DFT results

* Ba3Al2Ge4 in C2/m: GGA-PBEsol heat of formation -0.54 eV/atom
* BeHgS2 in P-4m2, In substituting for Hg, 1 in 8: SOGGA energy of substitution 0.41 eV
* Ga5N2PAs2 in Cm, neutral As vacancy (site 2 of 2), 30-atom cell, from the pure elements: r²SCAN defect formation energy 1.75 eV
* K2CdGeO4(100) surface in I-4, 8.8-Å-thick slab: r2SCAN+D3(BJ)-ATM ionization potential (IP) 5.89 eV
* Fe6Co5Ni in P-3m1: EAM (force field) average volume per atom 11.4 Å³ per atom
* MnFeCo3NiPd2 in C2/m: MACE-MPA-0 (machine-learned potential) polycrystalline transverse sound velocity 2.959 km/s, elastic Debye temperature θ_D 422.1 K
* Ac2SH4 in R-3m, neutral vacant actinium site, supercell size: 49 atoms: GGA-PBEsol maximum atom-resolved spin moment 0.045 Bohr magnetons
* HfNbSeTe3 in Pm, neutral Nb-on-Te antisite (site 2 of 3), 24-atom cell, from the pure elements: HSE06+D3(BJ) (remark: doubtful: it includes the strain energy of another functional's geometry) defect formation energy 3.43 eV
* CsRbNaYCl6 in F-43m: GGA-PBEsol (remark: doubtful) hole effective mass (harmonic mean over directions) 1.717 m₀
* Ga5NPAs3(100) surface in Imm2, 7.6-Å-thick slab: HISS theoretical minimum direct band gap 1.239 eV
* Ga2Al3N5 in I-4m2, lead dopant on an aluminum site (site 1 of 2), 1 of 15 replaced: DFT-LDA net magnetic moment of the simulation cell (spin only) 0.926 Bohr magnetons, maximum atom-resolved spin moment 0.281 Bohr magnetons
* Sr3Ca5 in Cmmm: GGA-PBEsol bulk modulus 15 GPa
* WOI3 in P42/mnm, neutral O interstitial, 40-atom cell: r²SCAN N(E) within ~0.4 eV of E_F 0.516 states/eV per atom
* PtCu in Pmc21: CHGNet 0.3.0 (machine-learned potential) average volume per atom 13.9 Å³ per atom
* SnSi6C4Ge3 in P1, In substituting for Si (site 1 of 6), 1 in 18: SevenNet-l3i5 (machine-learned potential) energy of substitution 0.08 eV
* Sr5Mg(10-10) surface in P-62m, 18.2-Å-thick slab: GGA-PBEsol (remark: doubtful) N(E) within ~0.2 eV of E_F 1.019 states/eV per atom
* LaIrAuGa2 in P4/nmm: r²SCAN cell parameter a 4.347 angstrom, c-axis lattice parameter 10.55 angstrom, density ρ 11.12 g/cm^3, nearest-neighbor distance averaged over all atoms 2.679 angstrom, separation of the closest pair of atoms 2.465 angstrom
* TiO2-II in Pbcn, Ir substituting for Ti, 1 in 8: GGA-PBEsol net magnetic moment of the simulation cell (spin only) 1 Bohr magnetons, maximum atom-resolved spin moment 0.460 Bohr magnetons
* Ti2Pd2GaBi in I-42d: HSE theoretical VBM–CBM gap 0.69 eV
* InGa6P2As5 in Imm2: HSE theoretical widest band gap in the vicinity of the Fermi level 1.377 eV, theoretical HOMO-LUMO energy gap ΔE_HL 1.377 eV
* In2TeSe in Cm: HSE06+D3 cell parameter a 11.64 angstrom, unit-cell edge length b 4.220 angstrom, c-axis lattice parameter 5.386 angstrom, density ρ 5.771 g/cm^3, nearest-neighbor distance averaged over all atoms 2.724 angstrom, angle β between the conventional lattice vectors a and c 108.5 deg
* Sc8Te11Se in C2: GGA-PBEsol average volume per atom 27.9 Å³ per atom
* Fe4Al3Si(110) surface in P4/mmm, 4.0-Å-thick slab: PBEsol+DMFT highest long-lived on-site d-electron moment in the paramagnetic (PM) phase 1.562 Bohr magnetons, instantaneous d-shell moment (maximum over sites) 2.177 Bohr magnetons, effective mass enhancement 3.215
* Cr2Pd9Sb in P4/mmm, neutral Sb-on-Pd antisite (site 1 of 4), 24-atom cell: r²SCAN N(E) within ~0.4 eV of E_F 0.870 states/eV per atom, DOS spin polarization near E_F 41.33 %, maximum atom-resolved spin moment 3.522 Bohr magnetons